Computed values

Within r²SCAN+rVV10, CuAgAl2C2O2Cl8 (P1) (remark: doubtful: it includes the strain energy of another functional's geometry) is found to have a formation energy referenced to the P-1 phases of CuAlCOCl4 and AgAlCOCl4 of 3.579 meV per atom.